Relaxed structures from a DFT study of interstitial Be at the perfect screw dislocation in Si (Fd-3m)

They can include metastable forms and reference structures, such as a clean host or a free molecule. Learned potentials proposed many of the starting structures, and made any amorphous part.

The defect in the dipole's cell (BeSi576, charge +1, net moment 1 μB), relaxed in r2SCAN:
577
Lattice="20.3435 -18.8596 1.9249 19.8426 18.8596 -1.9245 0 0 15.3992" pbc="T T T"
Si 28.894 9.821 -0.963
Si 13.286 8.962 -0.682
Si 26.658 9.086 -0.743
Si 24.423 5.986 -0.569
Si 13.28 6.607 -0.622
Si 15.504 9.773 -0.55
Si 24.413 13.013 -0.578
Si 17.761 5.882 -0.465
Si 19.977 6.691 -0.461
Si 19.972 9.047 -0.498
Si 22.192 9.855 -0.545
Si 15.505 12.13 -0.515
Si 22.188 12.211 -0.488
Si 17.722 12.935 -0.444
Si 17.786 3.528 -0.329
Si 17.701 15.29 -0.312
Si 19.911 16.107 -0.292
Si 13.571 -0.453 0.049
Si 15.735 0.366 -0.031
Si 39.056 0.387 0.01
Si 19.847 18.458 -0.045
Si 5.595 0.44 0.082
Si 28.778 0.527 0.283
Si 24.661 -3.519 0.403
Si 13.507 -2.811 0.36
Si 5.485 2.784 0.361
Si 34.522 3.472 0.385
Si 32.301 2.649 0.505
Si 11.322 -3.701 0.643
Si 7.718 3.503 0.613
Si 11.31 -6.019 0.717
Si 26.944 -2.729 0.651
Si 7.712 5.877 0.712
Si 30.022 6.682 0.836
Si 29.149 -9.047 0.931
Si 29.152 -6.683 0.863
Si 30.026 9.039 0.915
Si 9.058 -6.681 1.04
Si 9.93 9.006 0.985
Si 9.927 6.643 1.058
Si 31.364 -5.908 1.2
Si 27.779 3.714 1.22
Si 27.769 6.031 1.155
Si 12.164 9.754 1.2
Si 25.546 9.855 1.232
Si 31.357 -3.533 1.298
Si 14.409 5.844 1.349
Si 25.546 12.219 1.297
Si 6.764 -2.664 1.378
Si 12.203 2.676 1.352
Si 25.539 2.997 1.448
Si 16.63 6.648 1.437
Si 23.315 6.726 1.388
Si 16.625 9.004 1.391
Si 23.315 9.08 1.364
Si 18.845 9.81 1.429
Si 14.383 12.911 1.399
Si 4.545 -3.484 1.499
Si 33.586 -2.802 1.538
Si 14.423 3.487 1.492
Si 21.099 5.915 1.471
Si 18.838 12.165 1.476
Si 21.055 12.973 1.462
Si 10.286 -0.55 1.603
Si 18.909 2.744 1.63
Si 21.117 3.559 1.599
Si 21.027 15.325 1.604
Be 25.425 -1.472 1.724
Si 33.461 -0.459 1.812
Si 25.481 0.698 1.804
Si 23.335 -0.316 1.893
Si 2.194 0.416 1.907
Si 12.406 0.353 1.883
Si 18.985 0.395 1.898
Si 35.689 0.359 1.911
Si 16.781 -0.428 1.952
Si 6.675 -0.34 2.029
Si 19.153 -16.122 2.18
Si 21.365 -15.308 2.203
Si 21.268 -3.513 2.205
Si 16.834 -2.78 2.187
Si 21.345 -12.953 2.336
Si 19.1 -6.686 2.343
Si 14.622 -3.587 2.291
Si 23.522 -2.747 2.314
Si 35.649 2.703 2.262
Si 4.359 3.57 2.288
Si 16.882 -12.216 2.372
Si 23.564 -12.155 2.414
Si 16.879 -9.856 2.424
Si 19.104 -9.048 2.385
Si 14.636 -5.942 2.421
Si 21.328 -5.879 2.362
Si 14.656 -13.024 2.46
Si 23.566 -9.798 2.451
Si 10.156 -2.773 2.511
Si 31.134 3.463 2.546
Si 12.418 -9.086 2.619
Si 25.789 -9.007 2.596
Si 12.421 -6.739 2.629
Si 25.808 -6.655 2.553
Si 28.104 -3.586 2.68
Si 8.813 2.864 2.66
Si 31.141 5.835 2.686
Si 28.053 -5.931 2.758
Si 28.756 0.511 2.779
Si 8.71 0.559 2.934
Si 28.895 9.832 2.895
Si 7.936 -5.865 3.032
Si 32.514 -6.755 3.121
Si 28.879 2.828 3.065
Si 11.06 5.844 3.052
Si 26.662 6.723 3.146
Si 26.663 9.081 3.136
Si 7.947 -3.496 3.154
Si 11.061 3.479 3.187
Si 13.283 6.632 3.235
Si 13.279 8.993 3.175
Si 30.284 -2.797 3.266
Si 24.431 5.961 3.314
Si 15.504 9.781 3.302
Si 22.189 9.846 3.306
Si 15.499 12.137 3.336
Si 24.409 13.002 3.261
Si 24.438 3.609 3.441
Si 17.754 5.874 3.384
Si 19.973 6.683 3.389
Si 19.969 9.039 3.351
Si 22.186 12.202 3.36
Si 17.716 12.943 3.409
Si 34.715 -3.593 3.454
Si 3.394 -2.717 3.482
Si 15.562 2.699 3.473
Si 22.238 2.772 3.54
Si 17.776 3.518 3.52
Si 17.693 15.299 3.543
Si 36.925 -2.784 3.553
Si 26.696 -0.458 3.587
Si 19.904 16.111 3.563
Si 3.239 -0.377 3.822
Si 20.101 -0.397 3.848
Si 36.868 -0.431 3.783
Si 15.606 0.358 3.828
Si 22.295 0.418 3.844
Si 39.076 0.385 3.834
Si 19.827 18.46 3.829
Si 13.381 -0.459 3.931
Si 32.472 0.349 3.857
Si 5.405 0.434 3.901
Si 22.491 -16.095 4.102
Si 18.025 -15.346 4.138
Si 17.955 -3.57 4.125
Si 20.167 -2.745 4.116
Si 30.35 -0.564 4.142
Si 13.493 -2.803 4.209
Si 5.471 2.792 4.214
Si 34.509 3.484 4.246
Si 18.003 -12.99 4.276
Si 24.686 -12.937 4.342
Si 20.224 -12.183 4.269
Si 20.219 -9.826 4.313
Si 15.757 -6.728 4.332
Si 22.441 -6.668 4.316
Si 17.977 -5.924 4.262
Si 24.668 -3.537 4.298
Si 13.532 -12.25 4.43
Si 15.756 -9.086 4.364
Si 22.442 -9.027 4.36
Si 24.67 -5.891 4.431
Si 26.895 -2.744 4.433
Si 32.285 2.675 4.384
Si 26.911 -12.164 4.517
Si 13.536 -9.894 4.497
Si 26.916 -9.812 4.538
Si 11.261 -3.526 4.457
Si 7.657 3.678 4.501
Si 11.269 -5.9 4.553
Si 7.671 5.996 4.581
Si 29.167 -6.729 4.742
Si 30.016 6.647 4.678
Si 29.15 -9.078 4.794
Si 9.937 9.005 4.848
Si 30.019 9.012 4.757
Si 9.052 -6.665 4.899
Si 9.925 6.651 4.91
Si 31.412 -6.039 5.04
Si 27.801 5.877 5.018
Si 31.441 -3.721 5.126
Si 27.805 3.498 5.109
Si 12.164 9.766 5.082
Si 25.531 9.877 5.081
Si 6.773 -2.696 5.199
Si 12.213 2.647 5.231
Si 14.408 5.831 5.197
Si 23.309 6.723 5.246
Si 16.626 9.002 5.24
Si 23.311 9.078 5.217
Si 25.532 12.23 5.15
Si 4.551 -3.501 5.337
Si 25.582 2.754 5.33
Si 14.432 3.469 5.346
Si 21.095 5.91 5.319
Si 16.629 6.643 5.288
Si 18.847 9.809 5.277
Si 18.842 12.167 5.322
Si 14.386 12.911 5.262
Si 21.061 12.977 5.31
Si 33.613 -2.816 5.392
Si 21.114 3.553 5.448
Si 8.69 0.528 5.455
Si 18.903 2.741 5.476
Si 21.037 15.333 5.45
Si 25.679 0.393 5.581
Si 33.652 -0.456 5.688
Si 6.57 -0.373 5.735
Si 18.97 0.391 5.725
Si 16.781 -0.434 5.753
Si 23.461 -0.393 5.761
Si 2.192 0.415 5.806
Si 35.819 0.361 5.765
Si 12.301 0.322 5.877
Si 19.16 -16.125 6.024
Si 21.373 -15.316 6.049
Si 16.829 -2.784 6.027
Si 14.618 -3.596 6.133
Si 21.291 -3.54 6.071
Si 23.505 -2.731 6.135
Si 35.668 2.701 6.102
Si 4.355 3.57 6.144
Si 21.35 -12.961 6.183
Si 16.878 -12.215 6.224
Si 19.097 -9.055 6.237
Si 19.092 -6.699 6.197
Si 21.312 -5.895 6.213
Si 14.655 -13.018 6.32
Si 23.57 -12.162 6.264
Si 16.875 -9.858 6.276
Si 23.565 -9.806 6.3
Si 14.634 -5.95 6.261
Si 12.407 -9.092 6.441
Si 25.796 -9.038 6.442
Si 12.41 -6.734 6.429
Si 25.799 -6.681 6.393
Si 8.821 2.749 6.368
Si 31.117 3.479 6.427
Si 28.039 -3.56 6.46
Si 10.166 -2.884 6.504
Si 31.132 5.849 6.546
Si 28.026 -5.915 6.591
Si 30.355 -0.592 6.664
Si 28.891 9.813 6.737
Si 10.268 -0.58 6.782
Si 7.92 -5.861 6.891
Si 11.043 5.838 6.9
Si 26.653 6.723 6.942
Si 32.512 -6.74 7.025
Si 7.918 -3.496 7.032
Si 30.273 -2.899 6.955
Si 11.03 3.471 7.012
Si 13.287 8.96 7.022
Si 26.657 9.073 6.956
Si 28.909 2.751 7.06
Si 24.441 5.917 7.143
Si 13.279 6.605 7.08
Si 24.412 13.012 7.122
Si 17.761 5.879 7.235
Si 19.979 6.685 7.24
Si 19.973 9.043 7.202
Si 15.504 9.772 7.152
Si 22.192 9.853 7.157
Si 15.505 12.13 7.188
Si 22.188 12.211 7.212
Si 34.718 -3.595 7.316
Si 3.413 -2.718 7.324
Si 15.579 2.706 7.331
Si 24.453 3.554 7.255
Si 17.722 12.936 7.258
Si 36.923 -2.782 7.418
Si 22.238 2.764 7.384
Si 17.787 3.525 7.373
Si 17.701 15.291 7.392
Si 19.91 16.11 7.409
Si 32.389 0.318 7.562
Si 22.281 0.412 7.626
Si 13.572 -0.454 7.747
Si 3.368 -0.375 7.68
Si 20.077 -0.405 7.679
Si 26.665 -0.396 7.66
Si 36.866 -0.432 7.68
Si 15.736 0.364 7.668
Si 39.056 0.388 7.707
Si 19.845 18.46 7.655
Si 5.594 0.44 7.783
Si 22.485 -16.092 7.963
Si 18.036 -15.339 7.981
Si 17.943 -3.567 7.974
Si 20.153 -2.754 7.953
Si 28.772 0.527 7.97
Si 18.009 -12.986 8.123
Si 20.228 -12.182 8.115
Si 17.966 -5.923 8.11
Si 24.655 -3.517 8.113
Si 13.508 -2.813 8.059
Si 5.484 2.784 8.062
Si 34.521 3.47 8.085
Si 24.688 -12.935 8.202
Si 20.221 -9.827 8.16
Si 15.751 -9.084 8.215
Si 22.443 -9.026 8.207
Si 15.746 -6.727 8.184
Si 22.439 -6.67 8.161
Si 32.302 2.646 8.203
Si 13.522 -12.232 8.283
Si 13.522 -9.867 8.346
Si 24.663 -5.874 8.262
Si 11.322 -3.704 8.342
Si 26.875 -2.708 8.257
Si 7.717 3.504 8.315
Si 26.905 -12.141 8.417
Si 26.912 -9.793 8.417
Si 11.309 -6.023 8.416
Si 7.711 5.877 8.415
Si 30.014 6.671 8.537
Si 29.149 -9.056 8.644
Si 29.155 -6.697 8.578
Si 30.022 9.03 8.614
Si 9.057 -6.687 8.739
Si 9.927 9.01 8.696
Si 9.925 6.646 8.765
Si 31.366 -5.913 8.902
Si 27.748 3.686 8.925
Si 27.762 6.006 8.855
Si 12.163 9.755 8.904
Si 25.547 9.851 8.929
Si 31.363 -3.538 8.997
Si 14.409 5.843 9.049
Si 25.546 12.216 8.995
Si 6.764 -2.664 9.077
Si 12.204 2.673 9.053
Si 16.63 6.648 9.136
Si 23.323 6.708 9.078
Si 16.626 9.004 9.091
Si 23.319 9.067 9.057
Si 18.845 9.81 9.127
Si 14.381 12.912 9.102
Si 4.545 -3.484 9.199
Si 33.589 -2.805 9.24
Si 25.564 2.793 9.194
Si 14.424 3.485 9.191
Si 21.103 5.907 9.168
Si 18.838 12.165 9.175
Si 21.054 12.977 9.16
Si 10.287 -0.551 9.303
Si 18.913 2.738 9.328
Si 21.123 3.55 9.296
Si 21.027 15.329 9.304
Si 33.472 -0.46 9.509
Si 25.498 0.433 9.498
Si 23.336 -0.384 9.605
Si 2.194 0.418 9.607
Si 12.408 0.35 9.583
Si 18.984 0.388 9.596
Si 35.696 0.36 9.609
Si 16.78 -0.432 9.652
Si 6.676 -0.34 9.729
Si 19.153 -16.12 9.878
Si 21.365 -15.306 9.902
Si 21.28 -3.543 9.911
Si 16.835 -2.784 9.887
Si 21.345 -12.951 10.035
Si 19.089 -6.703 10.042
Si 14.623 -3.59 9.991
Si 23.488 -2.724 9.961
Si 35.652 2.704 9.961
Si 4.359 3.574 9.988
Si 16.879 -12.221 10.071
Si 23.564 -12.151 10.114
Si 16.874 -9.863 10.124
Si 23.566 -9.794 10.149
Si 19.096 -9.059 10.084
Si 14.634 -5.944 10.121
Si 21.307 -5.896 10.057
Si 14.655 -13.026 10.159
Si 25.794 -6.635 10.234
Si 10.157 -2.775 10.21
Si 31.152 3.483 10.246
Si 12.415 -9.09 10.319
Si 25.786 -8.99 10.293
Si 12.419 -6.742 10.329
Si 28.044 -3.5 10.308
Si 28.029 -5.868 10.429
Si 8.813 2.863 10.36
Si 31.151 5.848 10.386
Si 28.799 0.562 10.492
Si 8.711 0.558 10.633
Si 28.894 9.831 10.593
Si 7.937 -5.867 10.731
Si 32.511 -6.754 10.824
Si 28.904 2.868 10.764
Si 11.061 5.842 10.752
Si 26.66 6.722 10.839
Si 26.663 9.079 10.834
Si 7.948 -3.498 10.852
Si 30.251 -2.776 10.936
Si 11.062 3.477 10.887
Si 13.284 6.632 10.935
Si 13.28 8.994 10.875
Si 24.435 5.945 11.002
Si 19.97 9.04 11.047
Si 15.505 9.781 11.001
Si 22.189 9.85 10.994
Si 15.498 12.137 11.036
Si 24.41 13.002 10.958
Si 24.445 3.59 11.111
Si 17.755 5.873 11.081
Si 19.973 6.683 11.082
Si 22.186 12.205 11.053
Si 17.716 12.943 11.108
Si 34.71 -3.592 11.159
Si 3.395 -2.716 11.181
Si 15.562 2.698 11.171
Si 22.24 2.775 11.242
Si 17.776 3.517 11.214
Si 17.693 15.299 11.243
Si 36.922 -2.783 11.257
Si 19.903 16.111 11.263
Si 26.76 -0.328 11.389
Si 3.239 -0.376 11.521
Si 20.098 -0.4 11.549
Si 36.869 -0.43 11.485
Si 15.607 0.356 11.527
Si 22.283 0.425 11.509
Si 39.077 0.387 11.535
Si 19.827 18.46 11.53
Si 13.382 -0.461 11.631
Si 5.405 0.436 11.6
Si 32.495 0.356 11.554
Si 22.492 -16.092 11.802
Si 18.027 -15.344 11.837
Si 17.956 -3.569 11.828
Si 20.167 -2.75 11.805
Si 30.375 -0.549 11.825
Si 24.638 -3.49 11.95
Si 13.494 -2.804 11.909
Si 5.471 2.794 11.913
Si 34.517 3.489 11.947
Si 18.005 -12.988 11.976
Si 24.687 -12.931 12.042
Si 20.226 -12.18 11.97
Si 20.221 -9.823 12.012
Si 15.758 -6.726 12.033
Si 22.44 -6.659 12.007
Si 17.977 -5.924 11.961
Si 13.539 -12.241 12.13
Si 15.759 -9.083 12.064
Si 22.444 -9.019 12.058
Si 24.662 -5.852 12.111
Si 26.845 -2.645 12.067
Si 32.295 2.68 12.081
Si 26.91 -12.152 12.217
Si 13.54 -9.888 12.198
Si 26.912 -9.796 12.235
Si 11.261 -3.526 12.157
Si 7.657 3.681 12.199
Si 11.269 -5.9 12.253
Si 7.671 5.999 12.277
Si 29.144 -6.674 12.425
Si 30.021 6.656 12.376
Si 29.138 -9.039 12.489
Si 9.933 9.018 12.535
Si 30.021 9.02 12.458
Si 9.053 -6.666 12.598
Si 9.923 6.66 12.603
Si 31.401 -6.024 12.735
Si 27.803 5.895 12.717
Si 31.405 -3.705 12.808
Si 27.809 3.52 12.805
Si 12.161 9.773 12.777
Si 25.532 9.88 12.777
Si 25.533 12.232 12.848
Si 6.774 -2.696 12.897
Si 12.214 2.645 12.929
Si 14.409 5.831 12.895
Si 23.302 6.742 12.919
Si 16.627 9.002 12.938
Si 23.308 9.091 12.905
Si 4.552 -3.501 13.035
Si 25.57 2.818 13.035
Si 14.432 3.469 13.044
Si 21.092 5.921 13.016
Si 16.63 6.643 12.985
Si 18.849 9.809 12.975
Si 18.843 12.166 13.02
Si 14.383 12.913 12.959
Si 21.063 12.976 13.006
Si 33.591 -2.811 13.089
Si 21.107 3.567 13.136
Si 21.039 15.332 13.148
Si 8.691 0.529 13.154
Si 18.9 2.746 13.172
Si 25.66 0.476 13.321
Si 33.655 -0.453 13.391
Si 6.571 -0.373 13.433
Si 23.456 -0.367 13.435
Si 18.967 0.396 13.419
Si 16.78 -0.432 13.456
Si 2.192 0.415 13.506
Si 35.822 0.362 13.469
Si 12.302 0.321 13.577
Si 19.162 -16.123 13.724
Si 21.374 -15.313 13.749
Si 16.829 -2.782 13.726
Si 14.618 -3.594 13.836
Si 21.296 -3.529 13.766
Si 23.513 -2.706 13.82
Si 35.671 2.703 13.803
Si 4.356 3.571 13.843
Si 21.352 -12.956 13.883
Si 16.882 -12.211 13.925
Si 19.102 -9.049 13.937
Si 19.098 -6.693 13.897
Si 21.32 -5.885 13.91
Si 14.66 -13.014 14.02
Si 23.572 -12.154 13.964
Si 16.879 -9.853 13.976
Si 23.567 -9.796 13.998
Si 14.636 -5.948 13.961
Si 12.41 -9.088 14.141
Si 25.794 -9.016 14.139
Si 12.411 -6.73 14.13
Si 25.791 -6.649 14.077
Si 28.005 -3.467 14.115
Si 8.822 2.75 14.065
Si 31.121 3.478 14.124
Si 10.166 -2.883 14.204
Si 31.132 5.851 14.244
Si 28.007 -5.85 14.285
Si 30.352 -0.578 14.345
Si 10.268 -0.579 14.482
Si 7.92 -5.859 14.59
Si 11.043 5.84 14.592
Si 26.654 6.739 14.64
Si 32.505 -6.732 14.719
Si 7.918 -3.495 14.731
Si 30.26 -2.878 14.655
Si 11.03 3.473 14.707
Si 28.906 2.754 14.752
Si 24.409 3.646 14.91
Si 34.708 -3.593 15.01
Si 3.414 -2.719 15.022
Si 15.578 2.707 15.031
Si 36.917 -2.782 15.115
Si 22.222 2.793 15.077
Si 32.384 0.325 15.262
Si 22.285 0.438 15.297
Si 3.369 -0.376 15.379
Si 20.079 -0.386 15.377
Si 36.866 -0.433 15.383
Si 26.632 -0.322 15.372
Si 20.155 -2.734 15.639
Si 22.486 -16.091 15.663
Si 18.039 -15.337 15.683
Si 17.946 -3.561 15.675
Si 18.012 -12.982 15.823
Si 20.232 -12.177 15.816
Si 17.972 -5.917 15.809
Si 24.689 -12.933 15.9
Si 20.226 -9.819 15.86
Si 15.754 -9.08 15.915
Si 22.45 -9.018 15.909
Si 15.75 -6.723 15.885
Si 22.446 -6.656 15.861
Si 13.524 -12.23 15.983
Si 13.524 -9.865 16.045
Si 24.681 -5.884 15.982
Si 26.905 -12.137 16.113
Si 26.912 -9.787 16.109
